C$_{8}$H$_{5}$CuN$_{2}$O$_{2}$ in P2$_{1}$/c, no. 14 by HSE => theoretical layer band gap 2.05 eV
ordered ZnTe$_{0.25}$Se$_{0.75}$ in P$\bar{4}$3m, no. 215, missing Zn atom ($\mathrm{v_{Zn}}$) by HSE (remark: further charges may be stable) => zero phonon line (electron capture at charge -1) 1.29 eV, relaxation energy (electron capture at charge -1) 0.24 eV, mean phonon energy (electron capture at charge -1) 22 meV, lower bound on the Huang Rhys factor (electron capture at charge -1) 10.9, classical barrier to nonradiative capture (electron capture at charge -1) 1.14 eV, emission peak if radiative (electron capture at charge -1) 1.05 eV
orthorhombic vanadia in Pmmn, no. 59, C on the O site ($\mathrm{C_{O}}$), Wyck. 2a, frac. coords. 0.25 0.25 1.01 by DD-RSH-CAM => transition level above valence band (+4/+3) 1.09 eV, transition level below conduction band (+4/+3) 3.39 eV
m-hafnium dioxide, Nb–S defect pair ($\mathrm{Nb_{Hf}}$–$\mathrm{S_{O}}$) by HSE (remark: some electrons of Nb_Hf–S_O(-2) may be the host's own; a level of Nb_Hf–S_O may be missing) => binding energy (positive if they attract) (Nb_Hf(-1) + S_O(-1) → Nb_Hf–S_O(-2)) 0.64 eV
Sr$_{2}$CoAuN in P4/mmm, no. 123, (001) face, top layer Sr$_{2}$N, then CoAu by r²SCAN => work function 2.60 eV
hexagonal cupric sulfide, (0001) face, top layer Cu, then S by r²SCAN => work function 3.72 eV
SrIn$_{4}$ in C2/m, no. 12, (010) face, top layer SrIn$_{4}$, then SrIn$_{4}$ by r²SCAN => surface energy 0.52 J/m²
In$_{4}$As$_{3}$Te in I$\bar{4}$2m, no. 121, (101) face, top layer half a plane of Te, then In by r²SCAN+rVV10 => mean surface energy 0.49 J/m², mean tensile surface stress averaged over directions 1.5 N/m
elemental silicon, Te–O defect pair ($\mathrm{Te_{Si}}$–$\mathrm{O_{i}}$) by r²SCAN => binding energy (positive if they attract) (Te_Si(+2) + O_i(0) → Te_Si–O_i(+2)) 0.13 eV, binding energy (positive if they attract) (Te_Si(+1) + O_i(0) → Te_Si–O_i(+1)) 0.08 eV, binding energy (positive if they attract) (Te_Si(0) + O_i(0) → Te_Si–O_i(0)) 0.03 eV
Ag$_{2}$AlBS$_{4}$ in I$\bar{4}$, no. 82, (110) face, top layer S, then AgB, from the bulk band edges by HSE => electron affinity 3.31 eV
MgMnGa$_{4}$Se$_{8}$ in P$\bar{4}$, no. 81, (102) face, top layer Se, then MgGa$_{2}$Se$_{3}$, from the bulk band edges by r²SCAN+rVV10 => ionization energy 6.28 eV
gamma-YDS, Al on the Si site ($\mathrm{Al_{Si}}$) by HSE (remark: further charges may be stable) => transition level above valence band (0/-1) 1.00 eV, transition level below conduction band (0/-1) 5.72 eV